- tantalum iridium oxide (TaIrO₄) in No. 12: r2SCAN length of lattice vector a 12.49 Å, b lattice parameter 3.986 Å, lattice constant c 6.696 Å